DFT (PBEsol) run on (100)-oriented orthorhombic RuB surface (Immm), 5.8-Å-thick slab finished: density of states within about 0.2 eV of the Fermi level = 0.617 states/eV per atom
r²SCAN+rVV10 run on (010)-oriented monoclinic Ni3Te2Se4 surface (C2/m), 5.5-Å-thick slab finished: density of states within about 0.2 eV of the Fermi level = 0.605 states/eV per atom
optB88-vdW run on ScZr2In3 (Cmmm), (100) surface, 13.2 Å film finished: density of states within about 0.2 eV of the Fermi level = 0.952 states/eV per atom
N12 run on Au5CuBi4, (110)-oriented slab, thickness ~12 Å, P replacing the outermost Bi atoms finished: density of states within about 0.2 eV of the Fermi level = 0.392 states/eV per atom
r²SCAN+SOC run on (10-10)-oriented hexagonal ScPd6Sn2 surface (P-62m), 12.9-Å-thick slab finished: density of states within about 0.2 eV of the Fermi level = 0.368 states/eV per atom
PBEsol+SOC run on monoclinic CoMnS3 (P21/m) finished: density of states within about 0.2 eV of the Fermi level = 0.458 states/eV per atom, largest spin moment on one atom = 2.233 μB, largest orbital moment on one atom, in size = 0.002 μB
DFT (PBEsol) run on tetragonal HfPt2 (I4/mmm) finished: density of states within about 0.2 eV of the Fermi level = 0.580 states/eV per atom, mean Fermi velocity = 4.131 10⁵ m/s, shear modulus (Hill average) = 45.52 GPa, Young's modulus (Hill average) = 127.6 GPa, elastic constant C11 = 240.3 GPa, elastic constant C12 = 231.5 GPa
vdW-DF2 run on rhombohedral TaSe2 (R-3m) finished: density of states within about 0.2 eV of the Fermi level = 0.699 states/eV per atom, mean Fermi velocity = 3.895 10⁵ m/s